Zn3Mg3Se2Te4 (Cm)
functional: SevenNet-l3i5 (machine-learned potential)
volume: 29.7 Å³ per atom

hexagonal La2Te2HF (P-6m2, no. 187)
functional: HSE06
volume: 23.4 Å³ per atom

orthorhombic Ba3Sr5Mg intermetallic (Imm2, no. 44), +1.5% biaxial strain parallel to (010)
functional: PBEsol
volume: 50.3 Å³ per atom

Ba4PbSeI2 (P2/m)
functional: WC
volume: 41.3 Å³ per atom